First-principles data

When 4H-SiC (P63mc) with N on 2.78% of the Si sites (1.3×10²¹ cm⁻³) (periodic array of neutral dopants, site beside 4 C (quasi-cubic), at the undoped r2SCAN lattice, site symmetry m, no spin-orbit coupling) is calculated with TASK on r2SCAN geometries (remark: not checked against measurements; another form is close in energy, and other methods may prefer it; the valence band edge is ill-defined), the theoretical mean energy of the minority-spin N p level in the gap (above the valence band edge) is 2.24 eV, the theoretical bottom of the minority-spin N p level in the gap (above the valence band edge) is 2.09 eV, the theoretical top of the minority-spin N p level in the gap (above the valence band edge) is 2.43 eV, the filling of the minority-spin N p level in the gap is 0.0 % and the share on N of the minority-spin N p level in the gap is 30 %.